First-principles data

r2SCAN+D3(BJ) gives the neutral Al self-interstitial in monoclinic Ga₂Al₃BAs₆ (Cm) (72-atom supercell, referenced to the pure elements) (remark: doubtful: it includes the strain energy of another functional's geometry) a formation energy of 1.65 eV. HSE06 predicts that monoclinic Mg₃Y₃LuCo₂ (Pm) has a ΔE_f of -0.04 eV atom⁻¹. r2SCAN+SOC gives monoclinic MgCdHf₂Pt₃ (Pm) a theoretical energy gap of 0.00 eV. PBEsol predicts that a neutral Sn vacancy (site 3 of 3) in monoclinic ordered Sn₀.₅Ge₀.₅ (P2₁) (24 atoms/cell) has an average outward movement of the atoms coordinating the defect site of -0.108 Å and a largest host-atom relaxation distance of 0.920 Å.